First-principles data

Formula, Symmetry, System, Theory, Surface energy σ [J/m2]
orthorhombic Ga2AlSb3, "Cmc21, #36", "(100) surface, film thickness 19.4 Å", HSE06, 0.5